Simulation summary

| crystal | space group | case | functional | DMFT bandgap Eg in the PM phase [eV] | maximum persistent local moment μ_loc (one Cartesian component, paramagnetic DMFT) [μB] |
|---|---|---|---|---|---|
| LaCrCoSi2 | P4/nmm | double counting: fixed, bands: r2scan, kelvin: 600 | r²SCAN+DMFT at 600 K with a fixed double counting, paramagnetic | 0.0 | 1.14 |